With DFT-PBEsol, we obtain for Cu2GeS2Te [Imm2] (-1% uniaxial strain along [010]) a lowest optical phonon frequency at Γ (imaginary shown as negative) of 66.77 cm^-1.
With DFT-r2SCAN, we obtain for Ca4Ag [I4/m] a lowest optical phonon frequency at Γ (imaginary shown as negative) of 69.26 cm^-1.
With DFT (LDA), we obtain for NiAs-type ScTe [P63/mmc] (-2% biaxial strain in the (11-20) plane) a lowest optical phonon frequency at Γ (imaginary shown as negative) of 129.4 cm^-1.
Calculations on Rb2LiAlF6 [P-3m1] (-1% biaxial strain in the (11-20) plane) with DFT-r2SCAN yield a lowest optical phonon frequency at Γ (imaginary shown as negative) of 55.04 cm^-1.
Calculations on BaPdZn2Ge [Imm2] (at 2 GPa) with DFT-PBEsol yield a lowest optical phonon frequency at Γ (imaginary shown as negative) of -38.47 cm^-1.
With PET-OMat-S (machine-learned potential), we obtain for Sc3S2 [R-3m] (+4.5% shear strain between [11-20] and [0001]) a lowest optical phonon frequency at Γ (imaginary shown as negative) of 118.3 cm^-1.
Calculations on CoCrN2 [P63mc] (on the lattice of CoMoN2) with DFT-PBEsol yield a lowest optical phonon frequency at Γ (imaginary shown as negative) of 87.31 cm^-1.
Calculations on KAlGeO4 [I-4] with DFT-HSE06 yield a lowest optical phonon frequency at Γ (imaginary shown as negative) of 104.3 cm^-1.
With DFT-HSE06, we obtain for Ti6Zn2C [P-62m] a lowest optical phonon frequency at Γ (imaginary shown as negative) of 85.61 cm^-1.
With DFT-r2SCAN, we obtain for CsRbMg3SiAs4 [P2] a lowest optical phonon frequency at Γ (imaginary shown as negative) of 42.10 cm^-1, an average high-frequency dielectric constant of 6.260 and a long-wavelength index of refraction (isotropic average) of 2.502.
With DFT-PBEsol, we obtain for InGa2AlAs4 [Pmm2] (+1.6% biaxial strain in the (001) plane, other dimensions held) a lowest optical phonon frequency at Γ (imaginary shown as negative) of 53.85 cm^-1.
With rVV10, we obtain for InGaS2Se [Cmc21] (-2.25% uniaxial strain along [010], other dimensions held) a lowest optical phonon frequency at Γ (imaginary shown as negative) of 39.30 cm^-1.